{"compound": "Ba2Zn2Sb2O", "space_group": "P63/mmc", "method": "r²SCAN and r²SCAN+rVV10", "electronic permittivity": 10.6, "ionic permittivity": 7.42, "refractive index": 3.25, "birefringence": 0.762, "reflectance below the gap": 0.280, "electronic polarisability [Å³ per formula unit]": 33.1}
{"compound": "silver(I) disulfate", "space_group": "P-1", "method": "DFT-r2SCAN", "electronic permittivity": 3.03, "ionic permittivity": 5.44, "refractive index": 1.74, "birefringence": 0.040, "reflectance below the gap": 0.073, "electronic polarisability [Å³ per formula unit]": 13.7}